First-principles data

## PdAuAgIn in I-4m2
SevenNet-0 (machine-learned potential) results
atomic volume: 18 Å³/atom

## FrBiCl6 in R-3
HSE results
atomic volume: 35 Å³/atom

## Ba2TiSnSe6 in Fm-3m
MACE-MPA-0 (machine-learned potential) results
atomic volume: 28 Å³/atom

## Ta3TeS in Cmcm
r2SCAN+D3(BJ) results
atomic volume: 21 Å³/atom